Simulation summary

DFT-r2SCAN gives NiZnSi in F$\bar{4}$3m a volume of 14 Å³/atom.

r2SCAN+rVV10 predicts that Tb$_2$Se$_3$ in Fddd has a volume of 29 Å³/atom.

r2SCAN+rVV10 predicts that Ba$_4$SnAs$_4$ in P4$_2$/nmc has a volume of 35 Å³/atom.

r2SCAN+D4 predicts that NbTeSeI$_2$ in P1 has a volume of 33 Å³/atom.

DFT-r2SCAN predicts that KZr$_2$O$_2$N in P6$_3$mc has a volume of 13 Å³/atom.

DFT-r2SCAN predicts that SrCaO(O$_2$) in P4/nmm has a volume of 14 Å³/atom.

DFT-r2SCAN predicts that V$_2$CdC in P$\bar{3}$m1 has a volume of 13 Å³/atom.

DFT-r2SCAN predicts that LiCuCdGeS4 in Pc has a volume of 20 Å³/atom.

r2SCAN+D4 gives MoSb$_3$ in Cmce a volume of 23 Å³/atom.

DFT-r2SCAN predicts that Ca$_6$ZrO$_8$ in Fmmm has a volume of 14 Å³/atom.

DFT-r2SCAN gives Pd$_5$Pt$_3$SiAs$_{15}$ in R3 a volume of 18 Å³/atom.

DFT-r2SCAN predicts that NiPSe in Pbca has a volume of 16 Å³/atom.

DFT-HSE06 gives HfGe(PO$_4$)$_2$ in C2 a volume of 18 Å³/atom.

DFT-HSE06 gives La$_3$AlS$_6$ in Cmc2$_1$ a volume of 26 Å³/atom.

r2SCAN+D4 gives Zr6As5N2H2 in R-3m a volume of 17 Å³/atom.

DFT-r2SCAN gives LiCa2Mg2AlN4 in C2/m a volume of 12 Å³/atom.

r2SCAN+rVV10 predicts that NiPdF8 in C2 has a volume of 11 Å³/atom.

DFT-r2SCAN predicts that BaHfP2 in P4/nmm has a volume of 28 Å³/atom.

DFT-r2SCAN predicts that Zr$_3$Ni$_2$Zn in Fd$\bar{3}$m has a volume of 17 Å³/atom.

DFT-r2SCAN gives LiMn$_3$Nb$_8$O$_{16}$ in P2 a volume of 12 Å³/atom.

DFT-r2SCAN gives GeSi7C8 in R3m a volume of 11 Å³/atom.

r2SCAN+rVV10 predicts that LiCaMg$_3$N$_3$ in R3m has a volume of 12 Å³/atom.

r2SCAN+rVV10 gives TcGa31Sn7Sb16AsTe8 in Cm a volume of 29 Å³/atom.

r2SCAN+U predicts that Al$_3$CrO$_6$ in P2$_1$/m has a volume of 10 Å³/atom.

DFT-r2SCAN gives Co$_4$Sc$_3$GaCr$_4$O$_{16}$ in P2 a volume of 11 Å³/atom.

DFT-HSE06 gives CdGa7Al7PbAs16 in C2 a volume of 24 Å³/atom.

DFT-HSE06 gives ZrSn2O6 in P42/mnm a volume of 12 Å³/atom.

DFT-r2SCAN gives Ca2ErTaO6 in Pc a volume of 13 Å³/atom.

DFT-r2SCAN predicts that RhTc$_2$O$_6$ in P4$_2$/mnm (no spin) has a volume of 11 Å³/atom.

r2SCANh predicts that K$_{16}$Ti$_{15}$OsS$_{40}$ in P1 has a volume of 24 Å³/atom.

r2SCAN+rVV10 gives CdAlSbS in R3m a volume of 27 Å³/atom.

r2SCAN+D4 predicts that Sc2HfC2Bi2 in R-3m has a volume of 20 Å³/atom.